r²SCAN gives Si_i in Y3AlN (Pm-3m) an excess volume of the cell with one added Si atom over the pristine cell of 19.3 Å³ and a change in total magnetic moment of the cell on adding one Si atom of 0.00 μB.

r²SCAN predicts that Si_i in Pt2Ge3 (Pnma) has an excess volume of the cell with one added Si atom over the pristine cell of 17.4 Å³ and a change in total magnetic moment of the cell on adding one Si atom of 0.00 μB.

r²SCAN gives Si_i in Ni7B3 (P6_3mc) (remark: with one B atom pushed out of its site) an excess volume of the cell with one added Si atom over the pristine cell of 14.7 Å³.